Computed values

formula, space group, case, theory, result, observed
wolframite TaInO₄, P2/c, "Ni_{Ta} center, 1/4 substitution", r²SCAN, unit cell dimension a 4.796 Å; unit-cell parameter b 5.734 Å; unit cell dimension c 5.135 Å; average of the 6 shortest interatomic distances from the doping site 1.885 Å; volume change per atom -2.755 %, -
RaB₂PbO₆, R3̄, -, HSE, unit cell dimension a 5.132 Å; unit cell dimension c 18.58 Å, -
CuNi₂IrSc₄, R3̄m, -, r²SCAN, unit cell dimension a 4.503 Å; unit cell dimension c 22.17 Å, -
ordered Sn₀.₄Ge₀.₆, C2, "Bi_{Sn} center (next to 2 Ge and 2 Sn), 1/12 substitution", r²SCAN, unit cell dimension a 13.52 Å; unit-cell parameter b 6.076 Å; unit cell dimension c 9.551 Å; average of the 4 shortest interatomic distances from the doping site 2.857 Å; volume change per atom 1.599 %, -
NbScAs, P4/nmm, "Ti_{Sc} center, 1/8 substitution", r²SCAN, unit cell dimension a 3.841 Å; unit cell dimension c 7.416 Å; average of the 5 shortest interatomic distances from the doping site 2.765 Å; volume change per atom -1.213 %, -
Ga₃Co₄Mg, R3̄m, "In_{Ga} center (8-fold site), 1/12 substitution", r²SCAN, unit cell dimension a 4.079 Å; unit cell dimension c 19.98 Å; average of the 8 shortest interatomic distances from the doping site 2.539 Å; volume change per atom 1.886 %, -
TeS, P1, -, GGA-PBEsol, unit cell dimension a 4.063 Å; unit-cell parameter b 4.184 Å; unit cell dimension c 10.47 Å, -
CoMoGe, -, "film with its surfaces parallel to the (001) planes, film thickness ~14 Å, plane indexed on the ordered lattice", GGA-PBEsol, unit cell dimension a 3.743 Å; unit-cell parameter b 6.009 Å; nearest-neighbor distance averaged over all atoms 2.387 Å; z_max − z_min of the atomic positions 12.78 Å, -
CaCu4P2, R-3m, "O substituting for P, 1 in 8", r²SCAN, unit cell dimension a 3.969 Å; unit cell dimension c 22.75 Å; average of the 4 shortest interatomic distances from the doping site 2.144 Å; volume change per atom 0.440 %, -
AlPt₂CaSi, P4/nmm, -, r²SCAN, unit cell dimension a 4.163 Å; unit cell dimension c 10.35 Å, -
Cu₇Co₇Ru₂, P3m1, "Ir_{Co} center (site 5 of 7), 14.3% Ir doping", GGA-PBEsol, unit cell dimension a 2.561 Å; unit cell dimension c 32.77 Å; average of the 12 shortest interatomic distances from the doping site 2.609 Å; volume change per atom 2.675 %, -
ordered W₅Ge₀.₅Si₂.₅, C2, "Al_{Si} center (next to 2 Ge and 8 W), 1/10 substitution", r²SCAN, unit cell dimension a 10.87 Å; unit-cell parameter b 9.680 Å; unit cell dimension c 4.956 Å; average of the 10 shortest interatomic distances from the doping site 2.614 Å; volume change per atom 0.523 %, -
D019 Ti3Sn, P63/mmc, "Pt substituting for Sn, 5.56% Pt", r²SCAN, unit cell dimension a 5.869 Å; unit cell dimension c 4.753 Å; average of the 12 shortest interatomic distances from the doping site 2.879 Å; volume change per atom -0.586 %, -
ordered Mg₀.₂Hg₀.₄Zn₀.₄Te, I4̄m2, -, r²SCAN, unit cell dimension a 4.485 Å; unit cell dimension c 32.09 Å, -
Al₃CuRu, I4mm, "Fe_{Ru} center, 1/5 substitution", GGA-PBEsol, unit cell dimension a 3.107 Å; unit cell dimension c 13.86 Å; average of the 14 shortest interatomic distances from the doping site 2.738 Å; volume change per atom -0.982 %, -
chalcopyrite-type ZnGeP₂, -, -, HSE, unit cell dimension a 5.474 Å; unit cell dimension c 10.74 Å, "a = 5.465, c = 10.771 Å (chalcopyrite)"
Ag₇Ni, Fmmm, -, GGA-PBEsol, unit cell dimension a 5.652 Å; unit-cell parameter b 5.656 Å; unit cell dimension c 15.87 Å; density ρ 10.66 g/cc; nearest-neighbor distance averaged over all atoms 2.776 Å; average nearest-neighbor distance around Ni (CN = 12) 2.782 Å, -
monoclinic WP₂, -, "Cd_{W} center, 1/12 substitution", r²SCAN, unit cell dimension a 8.568 Å; unit-cell parameter b 3.225 Å; unit cell dimension c 7.491 Å; average of the 11 shortest interatomic distances from the doping site 2.829 Å; volume change per atom 2.290 %, -
Tl₂Cd₃Sb₃, P1̄, "P_{Sb} center (next to 3 Cd and 1 Sb), 1/12 substitution", GGA-PBEsol, unit cell dimension a 4.862 Å; unit-cell parameter b 8.885 Å; unit cell dimension c 11.73 Å; average of the 4 shortest interatomic distances from the doping site 2.571 Å; volume change per atom -1.936 %, -
SnSi₅CGe₅, Pmm2, -, r²SCAN, unit cell dimension a 3.822 Å; unit-cell parameter b 3.848 Å; unit cell dimension c 16.48 Å, -
CrCsP₂S₇, C2, "Cl_{S} center (site 1 of 4), 1/28 substitution", r²SCAN, unit cell dimension a 8.739 Å; unit-cell parameter b 9.621 Å; unit cell dimension c 6.933 Å; average of the 2 shortest interatomic distances from the doping site 2.573 Å; volume change per atom 0.563 %, -
Al₃Ga₃As₅Sb, Pm, "Pb_{Al} center (site 1 of 3), 1/12 substitution", r²SCAN, unit cell dimension a 7.107 Å; unit-cell parameter b 4.102 Å; unit cell dimension c 9.999 Å; average of the 4 shortest interatomic distances from the doping site 2.755 Å; volume change per atom 2.009 %, -
BaSb2P, C2/m, -, r²SCAN, unit cell dimension a 12.40 Å; unit-cell parameter b 8.610 Å; unit cell dimension c 5.352 Å, -
AlScGe, -, "film with its surfaces parallel to the (100) planes, film thickness ~8 Å, plane indexed on the ordered lattice", GGA-PBEsol, unit cell dimension a 3.930 Å; unit-cell parameter b 6.590 Å; nearest-neighbor distance averaged over all atoms 2.636 Å; z_max − z_min of the atomic positions 6.601 Å, -